non-crystalline Ga2O3, O atom (bonded to 3 Ga at 1.87 to 1.90 Å), defect-free, quenched sample 7; HSE06 on r2SCAN geometries (remark: such values missed their lab check; a learned potential made the glass); ¹⁷O QCC (C_Q): 6.67 MHz
cubic (B1) Al0.67Sc0.33N with 4.17% cation-site Hf and 4.17% anion-site C substitution, stress-free, one quasi-random Al30Sc16Hf2C2N46 cell; DFT-PBEsol (remark: the same calculation in r2SCAN+rVV10 missed its lab check); energy difference from the wurtzite phase, E − E_wurtzite: 26.5 meV per formula unit
baddeleyite-type hafnia, defect pair of an Y substitutional on Hf and a Sn substitutional on Hf (YHf–SnHf), charge +1, spin 1, about C1 symmetry, nucleus: Hf with 7 O at 2.01 to 2.34 Å, 3.8 Å from the atom with the most spin; PBEsol on HSE06 geometries (remark: the isotropic part lacks core polarization); A_iso(¹⁷⁷Hf): -8.84 MHz; ¹⁷⁷Hf anisotropic hyperfine parameter b (A∥ = a + 2b): 0.68 MHz
2H-aluminum nitride, Mg substitutional on Al (MgAl), net spin 1 μB at charge 0 and 0 μB at charge -1; DFT-HSE06 (remark: from an extrapolated curve; such barriers missed their lab check, and real ones can be far lower); classical activation energy for hole capture at charge -1, from the CC diagram: 0.00 eV; ΔEb for h⁺ capture (Marcus), initial charge state -1: 0.00 eV